Computed values

Crystal & Symmetry & System & Method & Remark & Result \\
\hline
TiCl$_4$ on CH$_3$-covered C54 TiSi$_2$(111) (Si-terminated, initially 8.8 CH$_3$/nm²) & - & in-plane cell area 1.36 nm² & RPBE//rev-vdW-DF2 & the same calculation in rev-vdW-DF2 missed its lab check on clean surfaces; the surface itself rearranges; an adsorbed state may be short-lived; may include a further rebuilding of the surface; it binds differently on the clean surface & shift in adsorption energy vs. the clean surface (positive if weaker) -0.62 eV \\
bare a-HfO$_2$ & - & etch step *HfBr3 + HBr(g) → *HfBr3-Br + H (on 1 O), where Br is shared with Hf and Hf (HBr splitting its H-Br bond; once the site has reacted with 3 HBr), surface area of 1.19 nm² per cell & ωB97M-V//r2SCAN+rVV10 & not checked against measurements; a higher saddle may lie on the way; a lower path may exist; a surface atom is also pulled from its site; one patch of a glass that a learned potential made; the saddle covers only a later part of the step; the saddle may be that of another motion & activation barrier from the start of the path 0.00 eV; E$_{TS}$ relative to the separated reactants -0.68 eV; effective barrier, defined as the largest rise from any state to a later state 0.00 eV \\
AlGa$_7$As$_8$ & No. 216 & Co atom occupying a Ga lattice site, chemically ordered alloy, 4a site, 4 As neighbors, mean bond length 2.46 Å & r2SCAN & - & cobalt Bader net charge at a total defect charge of 0 0.49 e; cobalt Bader net charge at a total defect charge of -1 0.53 e \\
CH$_3$C(O)CHC(CH$_2$)O(a) → CH$_2$C(O)CHC(CH$_2$)O(a) + H(a) on the Ir(100) facet & - & - & harmonic transition-state theory on optB88-vdW//rev-vdW-DF2 & the same calculation in rev-vdW-DF2 missed its lab check on barriers & log10 of the forward rate constant in s⁻¹ at 200 °C 7.3; log10 of the forward rate constant in s⁻¹ at 300 °C 8.4; log10 of the forward rate constant in s⁻¹ at 400 °C 9.1; log10(k$_{rev}$/s⁻¹) at 300 °C, per site at unit coverages 3.6 \\
Q³ α-cristobalite SiO$_2$(101) surface (4.9 SiOH nm⁻²) & - & band of the symmetric C-H stretch of CH3 bonded to Si (3 modes per cell) at the reacting site before the step O-SiMe3* + Sn(NMe2)4 → O-Sn(NMe2)3* + SiMe3(NMe2) (earlier: SiMe3(NMe2) binds at O-H and loses NMe2 as HNMe2), in-plane cell area of 1.6 nm² & PBEsol & not checked against measurements & IR intensity per cell with the field normal to the surface 1.6 km/mol \\
HZO & No. 7 & Cr atom occupying a Hf lattice site, polar orthorhombic phase, Hf and Zr in alternate (001) planes, charge -1, spin 3/2, about C1 symmetry, nucleus: O with 1 Cr at 2.10 Å, 2 Zr at 2.13 to 2.30 Å and 1 Hf at 2.24 Å, 2.1 Å from the atom with the most spin & PBEsol on HSE06 geometries & the sign means little, as η is near 1 & eQV_zz/h at the ¹⁷O nucleus 1.21 MHz \\
amorphous InGaZnO_x (In/Ga/Zn molar ratio 3/1/1) & - & O atom (bonded to 3 In and 1 Ga; to 2 In and 1 Ga without the defect; 2.67 Å from the defect) at interstitial H (charge +1; as a hydroxyl; nearest metals Ga at 2.4 Å, Zn at 2.4 Å, Zn at 2.7 Å, In at 3.0 Å and In at 3.2 Å) & LAK on r2SCAN geometries & such values missed their lab check; a learned potential made the glass & ¹⁷O quadrupole coupling C_Q (eQV_zz/h) -2.60 MHz \\
bixbyite In2O3 & Ia-3 & Cr on In's site, C2-symmetric In site, neutral, 3 unpaired electrons, 1e20 defects/cm³ & PBEsol (partly with r2SCAN force constants) + T-matrix and Boltzmann transport & the same calculation in r2SCAN missed its lab check; leaves out scattering by the defect's spin or reorientation; sensitive to a small gap between the defect's levels & average phonon-defect relaxation rate 1/τ at 0.5 THz, force-constant change only 0.0037 ns⁻¹; average phonon-defect relaxation rate 1/τ at 1 THz, force-constant change only 0.068 ns⁻¹; average phonon-defect relaxation rate 1/τ at 1.5 THz, force-constant change only 0.40 ns⁻¹; average phonon-defect relaxation rate 1/τ at 2 THz, force-constant change only 1.7 ns⁻¹; average phonon-defect relaxation rate 1/τ at 3 THz, force-constant change only 12 ns⁻¹; average phonon-defect relaxation rate 1/τ at 4 THz, force-constant change only 17 ns⁻¹ \\
Ta(NMe2)5 adsorbed on fluorinated rutile SnO2(110), with 4.7 terminal F and 4.7 bridging F per nm² & - & molecular adsorption, coverage 0.78 nm⁻² & rev-vdW-DF2//r2SCAN+rVV10 & not checked against measurements; its spin isn't that in which it was relaxed; the gap nearly closes, so it's sensitive to the cell and method; depends on the slab's thickness & adsorption energy, negative when adsorption is favourable -2.34 eV \\
Ga-substituted cubic ZnS (F-43m) ([Ga] = 4.0×10²⁰ cm⁻³, 1.56% of Zn sites) & - & periodically repeated neutral dopants, lattice constants fixed at the undoped r2SCAN values, no SOC & r2SCAN & not checked against measurements & calculated mean energy of the majority-spin Ga s level in the gap relative to the VBM 2.56 eV; calculated bottom of the Ga s in-gap level in the majority-spin channel, referenced to the valence band maximum 2.33 eV; calculated upper edge of the majority-spin Ga s in-gap level relative to the VBM 2.60 eV; occupation of the majority-spin Ga s level in the band gap 97 %; share on Ga of the majority-spin Ga s level in the gap 38 % \\
the aqueous cleavage of the Y-O bond of YCl2(H2O)-OY(OH)2(H2O) (a cluster model of Y2O3) by HF2⁻ & - & 3 further explicit waters, etchant at 1 mol/L, an alternative to the lowest path found, a path on which the metal first binds the new group & r2SCAN-D4/SMD//B3LYP-D4 & this method missed its lab check; the metal has fewer neighbors than in many solids, so may react far more easily than its film; the metal may hold too few waters; ωB97M-V's barriers on metals are below measured ones; forms with a further bridge, which can be much lower, were left out & Gibbs free energy barrier at 25 °C (largest rise from the reactants or any preceding minimum) 51.3 kJ/mol \\
an extra Ge atom in organosilicate glass (SiCOH) with CH2 as a quarter of its bridges & - & charge +2, Fermi level at mid-gap, mean over cells' lowest sites & PBEsol on r2SCAN geometries & not checked against measurements; the glass is a bond-switching model & solution energy relative to bulk Ge 4.76 eV; solution energy relative to a free Ge atom 0.61 eV \\